Simulation summary

formula; space group; system; theory; ionisation energy [eV]
monoclinic LaTl2RbSeS2; P2_1/m; (001) slab; r2SCAN+rVV10; 4.88